{"formula": "alpha-quartz SiO2", "sg": "P3221", "case": "interstitial H, charge 0, spin 1/2, about C2 symmetry, nucleus: O with 2 Si at 1.61 to 1.62 Å, 2.42 Å from the atom with the most spin, mean of 2 alike", "xc": "PBEsol on HSE06 geometries", "remark": "this charge is never the stable one", "¹⁷O isotropic hyperfine coupling constant [MHz]": -8.69, "axial component of the ¹⁷O hyperfine tensor, (A∥ − A_iso)/2 [MHz]": -5.03, "¹⁷O nuclear quadrupole coupling e²Qq/h [MHz]": -5.18, "Voronoi atomic spin population ρ [electrons]": 0.028}
{"formula": "amorphous InGaZnO4 generated with a cooling rate of 270 K/ps", "case": "Zn atom (bonded to 4 O at 1.88 to 2.17 Å), defect-free, quenched sample 1", "xc": "DFT-r2SCAN", "remark": "such values missed their lab check; a learned potential made the glass; the sign means little, as η is near 1", "⁶⁷Zn quadrupole coupling constant (C_Q) [MHz]": 38.9, "electric field gradient asymmetry parameter": 0.92}